According to rev-vdW-DF2, an ordered monolayer of the amine C10H6F17N (R-NH2 → RNH2*, R = 1H,1H,2H,2H-perfluorodecyl) on clean wurtzite ZnO(10-10) (packing density 1.99 molecules/nm², 1 per supercell) (remark: this kind of calculation missed its lab check; such tilts were far too large) has an inclination of the molecular tails to the surface normal of 62 degrees.
According to rev-vdW-DF2, an ordered monolayer of the alkene C12H7F17 (Ge-H* + R-CH=CH2 → Ge-CH2CH2R*, R = 1H,1H,2H,2H-perfluorodecyl) on Ge(111), with one H on each top Ge atom (2.41 molecules per nm², 1 per cell) (remark: this kind of calculation missed its lab check; such tilts were far too large) has an inclination of the molecular tails to the surface normal of 52 degrees.
At the rev-vdW-DF2 level, an ordered monolayer of the phosphonic acid C18H39O3P (R-PO(OH)2 → RPO3H* + ½ H2, R = octadecyl) on pristine W(110) (packing density 3.54 molecules/nm², 1 per supercell) (remark: this kind of calculation missed its lab check; such tilts were far too large) shows an inclination of the molecular tails to the surface normal of 50 degrees.
At the rev-vdW-DF2 level, an ordered monolayer of the amine C4H11N (R-NH2 → RNH2*, R = butyl) on bare Pd(111) (3.81 molecules per nm², 1 per cell) (remark: this kind of calculation missed its lab check; r2SCAN+rVV10's magnetism here may be an artefact; such tilts were far too large) shows an inclination of the molecular tails to the surface normal of 61 degrees.
At the rev-vdW-DF2 level, an ordered monolayer of the carboxylic acid C9H18O2 (R-COOH → RCOO* + ½ H2, R = octyl) on pristine Cu(110) (packing density 5.58 molecules/nm², 1 per supercell) (remark: this kind of calculation missed its lab check; such tilts were far too large) shows an inclination of the molecular tails to the surface normal of 24 degrees.
According to rev-vdW-DF2, an ordered monolayer of C6H6O (R-OH → RO* + ½ H2, R = phenyl) on pristine Ru(0001) (packing density 3.17 molecules/nm², 1 per supercell) (remark: this kind of calculation missed its lab check; such tilts were far too large; a ring has leant over, and binds through its carbons) has an inclination of the molecular tails to the surface normal of 68 degrees.